DFT results

Formula & System & Method & Remark & log10 k$_{fwd}$ (s⁻¹) at 200 °C & log10 k$_{fwd}$ (s⁻¹) at 300 °C & log10 k$_{fwd}$ (s⁻¹) at 400 °C \\
\hline
HF(ads) → F(ads) + H(ads) on Mo(110) with 10.7 F atoms per nm² preadsorbed & 1.12 nm² surface supercell & harmonic transition-state theory on rev-vdW-DF2 & this method missed its lab check on clean surfaces' barriers; an adsorbed state may be short-lived; the layer has a lower arrangement that the search missed; the layer rearranges into a higher form than its reference, and a lower one may exist & 9.8 & 10.4 & 10.9 \\